When BaN3Re(110) surface in C2/c is calculated with DFT (r2SCAN), the VBM depth below vacuum is 4.74 eV.

When MoO6Sr3(21-34) surface in R-3 is calculated with DFT (r2SCAN), the VBM depth below vacuum is 4.01 eV.

When As2Ni2O8Sr(0001) surface in R-3 is calculated with r2SCAN+U, the VBM depth below vacuum is 5.78 eV.

We ran r2SCAN+U on β-BiFeO3(120) surface in Pnma and found that its VBM depth below vacuum is 5.67 eV.

When CsN2Nb(111) surface in Fd-3m is calculated with r2SCAN+rVV10, the VBM depth below vacuum is 2.77 eV.

When BeGa2La2O7(201) surface in P-421m is calculated with DFT (r2SCAN), the VBM depth below vacuum is 5.95 eV.

When the (101) surface of AgCd2AlSe4 in I-42m is calculated with r2SCAN+rVV10, the VBM depth below vacuum is 5.81 eV.

We ran DFT (r2SCAN) on O4Y2(11-1) surface in C2/m and found that its VBM depth below vacuum is 5.34 eV.

We ran r2SCAN+rVV10 on the (01-12) surface of β-SrCN2 in R-3m and found that its VBM depth below vacuum is 4.44 eV.

When GeN2Sr(100) surface in P21/c is calculated with r2SCAN+rVV10, the VBM depth below vacuum is 2.89 eV.

We ran DFT (r2SCAN) on the (110) surface of zinc-blende InP in F-43m and found that its VBM depth below vacuum is 5.39 eV. As measured, the (110) surface of InP (F-43m) has an ionisation energy of 5.77 eV (single crystal, (110) face, 1x1 surface).

When SnTe(100) surface in Pnma is calculated with r2SCAN+rVV10, the VBM depth below vacuum is 4.32 eV.

We ran DFT (r2SCAN) on ordered Hg0.75Zn0.25S(100) surface in P-43m and found that its VBM depth below vacuum is 5.78 eV.

When AgBaScTe3(130) surface in Cmcm is calculated with DFT (r2SCAN), the VBM depth below vacuum is 4.32 eV.

When the (11-20) surface of Cd2SeS in P3m1 is calculated with r2SCAN+rVV10, the VBM depth below vacuum is 6.11 eV.

When O3SnZr(0001) surface in R-3 is calculated with r2SCAN+rVV10, the VBM depth below vacuum is 5.28 eV.